formula	symmetry	system	theory	remark	result
2H-MoSe2	P6_3/mmc, #194	La substitutional on Mo (La_{Mo})	r²SCAN+rVV10 with HSE06 band edges	a charge may not be stable; this method missed its lab check	lowest stable charge state q -3 e
RuCp adsorbed on Ru(0001) precovered with 3.9 O per nm²	-	slab cell with a surface area of 1.02 nm²	optB88-vdW//rev-vdW-DF2	the same calculation in rev-vdW-DF2 missed its lab check on clean surfaces	E_form (ref. Ru(s), CH4(g), H2(g)) 5.42 eV; change in adsorption energy relative to the clean surface (positive = weaker binding) 0.54 eV
a-InZnO (In:Zn = 1:3)	-	O atom (neighbours Zn at 2.04 Å (which has 4 O), In at 2.15 Å (5 O), In at 2.18 Å (5 O), In at 2.26 Å (6 O)), defect-free quenched configuration #4	r²SCAN ΔSCF	not checked against measurements; a learned potential made the glass	O 1s core-level binding energy shift relative to the O average in the defect-free film 0.57 eV
SiO2 on Si(001)	-	Si atom (bonded to 3 O at 1.61 to 1.64 Å and 1 N at 1.71 Å; bonded to the added N; 3.2 Å into the amorphous SiO2 from the interface) at a Si dangling bond (backed by three O) with added NH2 (charge 0; 2.7 Å into the amorphous SiO2 from the interface) in a stack	r²SCAN ΔSCF on HSE06 geometries	atoms' shifts narrowly missed their lab check; one small model of the interface; the frozen core made Si's shifts 12% too large in test molecules	defect-induced shift in the Si 2p binding energy of the same atom 0.26 eV
Ga/Ta co-substituted Pca2₁ ZrO2 (Ga on 6.25% of cation sites, Ta on 6.25% of cation sites)	-	no applied stress, Zr28Ga2Ta2O64 quasirandom supercell (one configuration), homogeneous reversal via polar-spacer layer interchange	GGA-PBEsol	not checked against measurements	relative energy of the reversed state (initial state = 0, dopants not redistributed) 8.1 meV per formula unit; c-axis spontaneous polarization, half the polarization change on switching 49.3 μC/cm²
tetragonal Al3Ti	I4/mmm, #139	substrate-free layer, 1.07 nm thick, parallel to the (001) plane, D022 structure, 5 atomic layers, both faces Al-terminated	r²SCAN	not checked against measurements	excess energy with respect to bulk at 0 K with metallic aluminum as the reference for surplus atoms 0.249 eV atom⁻¹; surface energy per nominal area at 0 K (excess atoms referenced to Al metal) 1.37 J/m2
amorphous SiO2 surface with an OH density of 4.1 nm⁻²	-	MoO2Cl2 adsorbed on a full inhibitor layer of acetic acid (bound by AcOH + OH* → C2H3O2* + H2O; 3.4 per nm²), in-plane cell area 1.45 nm²	optB88-vdW//r²SCAN+rVV10	not checked against measurements; one patch of a glass that a learned potential made; the slab has a lower form	adsorption energy for molecular (undissociated) adsorption, negative if favorable -0.81 eV
neutral Co atom interacting with a neutral Xe atom in vacuum	-	lowest state found, V(r)/(Z_1Z_2e²/4πε_0r)	scalar-relativistic r²SCAN	not checked against measurements	ratio of the interatomic potential to the unscreened nuclear Coulomb repulsion at 0.7 Å 0.0227; ratio of the interatomic potential to the unscreened nuclear Coulomb repulsion at 0.8 Å 0.0160; ratio of the interatomic potential to the unscreened nuclear Coulomb repulsion at 0.9 Å 0.0110
antipolar orthorhombic (Pbca) ZrO2 with Y on 6.25% of the cation sites and compensating vacancies on 1.56% of the O sites	-	clamped to the polar phase's (111) plane at -1% biaxial strain, in its own lowest orientation, one quasi-random Zr30Y2O63 cell	HSE06 on r²SCAN+rVV10 geometries	not checked against measurements	ΔE vs. polar Pca21 film -3.5 meV per formula unit
180° polarization domain wall on (31-40) in wurtzite-structure SiC	-	kinked IDB*, kink spacing 3½ cells, migrating by kink motion, -2% biaxial strain perpendicular to the polar axis	r²SCAN+rVV10	not checked against measurements	EDW 583.3 mJ/m²; domain-wall migration barrier per unit area 312.3 mJ/m²; threshold field for barrier-free displacement of the whole domain wall at 0 K 43 MV/cm; polarization difference across the domain wall 400.5 μC/cm²
gaseous SbBr2(NH2)	-	name: amidodibromoantimony	ωB97M-V without VV10//ωB97X-D3(BJ)	not checked against measurements	static electronic polarizability (αxx + αyy + αzz)/3 14.2 Å³
tetragonal YGa6	P4/nbm, #125	crystal structure from r2SCAN	r²SCAN + SOC + Boltzmann transport with a constant mean free path	not checked against measurements	three-axis-averaged transverse orbital Δρ/ρ(0) at Bℓ = 100 T nm (ℓ the mean free path) 3.7 %; three-axis-averaged transverse orbital Δρ/ρ(0) at Bℓ = 1000 T nm (ℓ the mean free path) 100 %; orbital magnetoresistance with field parallel to current (average of three axes, B times mean free path = 100 T nm) 0.57 %; orbital magnetoresistance with field parallel to current (average of three axes, B times mean free path = 1000 T nm) 7.0 %
neutral S atom interacting with a neutral K atom in vacuum	-	lowest-energy state found, with respect to the isolated atoms	scalar-relativistic LDA	not checked against measurements	potential energy of interaction with the atoms 0.45 Å apart 962.6 eV; potential energy of interaction with the atoms 0.5 Å apart 723.0 eV; potential energy of interaction with the atoms 0.6 Å apart 439.8 eV; potential energy of interaction with the atoms 0.7 Å apart 289.3 eV; potential energy of interaction with the atoms 0.8 Å apart 194.8 eV; potential energy of interaction with the atoms 0.9 Å apart 126.5 eV
single O2 molecule in an interstitial position in amorphous In2O3	-	EF = E_CBM, with respect to O2(g)	HISS	a learned potential made the glass; not checked against measurements, and a related check on crystals missed; without dispersion	s.d. of the q = 0 defect formation energy (DFE) among sites next to voids 0.24 eV; s.d. of the q = -1 defect formation energy (DFE) among sites next to voids 0.52 eV; s.d. of the q = -2 defect formation energy (DFE) among sites next to voids 0.62 eV
Cl-atom loss on electron ionization of gaseous NbF2Cl2 (products: NbF2Cl⁺ + Cl + 2 e⁻)	-	-	CCSD(T)//ωB97X-D3(BJ)	not checked against measurements	thermochemical threshold at 0 K 12.39 eV
cubic Mo3Si	Pm-3n, #223	substrate-free layer, 0.78 nm thick, parallel to the (110) plane, 9 atomic layers, symmetric Si termination	PBEsol on rescaled r²SCAN geometries	this method missed its lab check on elements' work functions	electron work function 4.57 eV
gas-phase dissociative electron attachment e⁻ + dmae → (CH3)2NCH2CH2⁻ + O	-	parent molecule: 2-dimethylaminoethoxyl radical	ωB97M-V//ωB97X-D3(BJ)	not checked against measurements	thermochemical threshold at 0 K 3.83 eV
La/V co-substituted anatase TiO2 with 1 La and 1 V on the Ti sublattice per 8 f.u.	-	lowest-energy arrangement identified, unstressed, Cm, a ≤ b in the ideal anatase setting	DFT-LDA	not checked against measurements; functionals give different space groups; the cell is polar, so this may be a frozen ferroelectric's response; includes local shifts around the defects	ionic dipole moment per unit volume from formal charges 8.3 μC/cm²
SrAu3In3	Pmmn	r2SCAN structure, axes a < b < c	HSE06 + Boltzmann transport with a constant relaxation time	the same calculation in r2SCAN missed its lab check on Hall coefficients for a constant mean free path; a component's sign depends on the scattering that is assumed	ordinary Hall coefficient for B ∥ a and ωcτ ≪ 1 at 295 K (RH < 0 for electrons) 4.08 ×10⁻¹⁰ m³/C; weak-field ordinary Hall coefficient at 295 K with the magnetic field along the b axis 1.55 ×10⁻¹⁰ m³/C; 295 K low-field ordinary Hall coefficient (B along c, electrons negative, holes positive) 0.567 ×10⁻¹⁰ m³/C; direction-averaged initial slope dρ_H/dB of the ordinary Hall resistivity at 295 K (negative if electron-like) 2.07 ×10⁻¹⁰ m³/C
the reaction NH2* + O* → NH* + OH* on Rh(111)	-	-	rev-vdW-DF2	-	transition-state N–H bond length for the bond being broken 1.37 Å; transition-state H–O distance for the bond being formed 1.18 Å; transition-state imaginary-mode wavenumber with immobile slab atoms, sign dropped 1331 1/cm; q_Bader(ads) at the TS -0.93 e; change in forward activation energy on including zero-point energy -0.16 eV
pristine Pt(111)	-	reaction Ru(tmm)(CO)3 → Ru(tmm)(CO)2* + CO* (Ru(tmm)(CO)3 = tricarbonyl(trimethylenemethane)ruthenium) at a full inhibitor layer of aniline (bound by aniline → aniline*; 1.8 per nm²), in-plane cell area 1.67 nm²	r²SCAN+rVV10	not checked against measurements; the inhibitors move aside, over an unknown barrier; the top may be a constrained point on the way into the layer	ΔE‡ relative to the separated reactants -0.32 eV; increase in TS energy caused by the inhibitor, relative to the uninhibited surface, each at its best site 3.38 eV
amorphous multicomponent oxide with In, Ga and Zn cations in a mole ratio of 3:1:1	-	In atom (bonded to 5 O; 2.80 Å from the defect) at interstitial H (charge -1; as H on metal; nearest metals In at 2.0 Å, In at 2.0 Å, In at 2.8 Å, In at 2.9 Å and In at 3.0 Å)	HSE06 on r²SCAN geometries	such values missed their lab check, which had only other elements; a learned potential made the glass; usually not the lowest form at this charge; includes a lasting rearrangement of the glass	QCC C_Q for In-115 248 MHz
gaseous Fe(CO)3(OH2)⁺	-	quartet, cation of: aquatricarbonyliron	B2GP-PLYP-D3(BJ)//ωB97X-D3(BJ)	a ground state's spin is unsure	Eel(doublet) − Eel(quartet) 0.02 eV
PH3 adspecies on the Al termination of RuAl(100)	-	-	r²SCAN+rVV10//rev-vdW-DF2	the same calculation in rev-vdW-DF2 missed its lab check	binding energy to the surface (negative if bound) -0.79 eV